Calculated properties

| Compound | Space group | Case | Functional | Result |
|---|---|---|---|---|
| TiSe2 | R-3m | (0001)-plane biaxial strain: +2.4%, cell clamped out of plane | rev-vdW-DF2 | mean Fermi velocity ⟨v_F⟩ 3.286 10⁵ m/s; strain-induced change in total energy 8.993 meV/atom; average of the two in-plane principal stresses (tension taken as positive) 2.727 GPa |
| Lu2AlNbO7 | Cm | (001) in-plane biaxial strain of -0.8% | r2SCAN meta-GGA | lattice parameter a 6.613 Å; lattice parameter b 9.096 Å; c 5.236 Å; density 6.241 g/cm³; ⟨d_NN⟩ 1.875 Å; shortest Al nearest-neighbour distance 1.769 Å |
| TiPt2SSe5 | P3m1 | - | SCAN+rVV10 | theoretical electronic band gap 0.00 eV |
| LiCd2GaS4 | I-4 | +4.5% biaxial strain in the (001) plane, other dimensions held | mBEEF | theoretical electronic band gap 2.30 eV |